Computed values

DFT (PBEsol) gives Au2SnIn (space group Fm-3m) a D_calc of 12.54 g/cc, a mean nearest-neighbour (NN) spacing of 2.999 Å, a unit cell dimension a of 6.926 Å and a mean distance d_avg of the 12 nearest atoms from the Sn site of 3.154 Å.
DFT (LDA) gives tetragonal Al₃BN₂P₂ (space group P4̄m2) ((001) in-plane biaxial strain of +0.8%) (remark: without LO-TO splitting) a highest phonon wavenumber at q = 0 (without LO–TO splitting) of 726 cm^-1.